{"compound": "m-zirconium oxide", "system": "oxygen-site carbon adjacent to zirconium-site yttrium, charge 0, spin 1/2, on the O site with 3 Zr at a mean 2.09 Å, about C1 symmetry, nucleus: Zr with 6 O at 2.09 to 2.31 Å and 1 C at 2.25 Å, 2.25 Å from the atom with the most spin", "method": "r²SCAN on HSE06 geometries", "⁹¹Zr nuclear quadrupole coupling constant (NQCC) [MHz]": -27.2, "Voronoi atomic spin population ρ [electrons]": 0.015}
{"compound": "HfZrO4 (HZO)", "space_group": "Pc", "system": "hafnium-site silicon adjacent to an oxygen vacancy, polar orthorhombic phase, Hf and Zr in alternate (001) planes, charge +1, spin 1/2, on the O site with 2 Hf and 2 Zr at a mean 2.19 Å, about C1 symmetry, nucleus: Zr with 6 O at 2.06 to 2.27 Å, 3.4 Å from the atom with the most spin", "method": "r²SCAN on HSE06 geometries", "remark": "not checked against measurements; this charge is never the stable one", "⁹¹Zr nuclear quadrupole coupling constant (NQCC) [MHz]": 48.7}